| Compound | Case | Theory | Remark | Segregation energy relative to a substitutional site in bulk Ru (negative = favorable segregation) [eV] |
|---|---|---|---|---|
| hcp-Ru STGB (11-24)[1-100] with Ge solute | lowest-energy interstitial site, one solute atom per 0.65 nm² | DFT (r2SCAN) | this method missed its lab check | -0.45 |